DFT results

cubic InCuNiMn (No. 216) | r2SCAN | mean Bader basin volume (Mn) 12.2 Å³ | mean Bader basin volume (Ni) 14.3 Å³ | mean Bader basin volume (Cu) 13.6 Å³ | mean Bader basin volume (In) 16.5 Å³
cubic CuIrRuSi (No. 216) | r2SCAN | elastic constant (C11) 413 GPa | elastic constant (C12) 209 GPa | elastic constant (C44) 126 GPa
tetragonal PtPd$_{6}$Rh (No. 123) | r2SCAN | mean spins with what they induce (Rh) 1.27 μB | mean spins with what they induce (Pt) 0.32 μB
hexagonal Zn$_{2}$La (No. 191) | r2SCAN | magnetic moment 0.14 μB per atom